Computed values

* rhombohedral Li2NbBiO6 [R3]: MACE-MPA-0 (machine-learned potential) (remark: doubtful: the cell and its end members may not have kept one structure) energy of mixing from LiNbO3 and LiBiO3 in the R-3 structure 21.54 meV/atom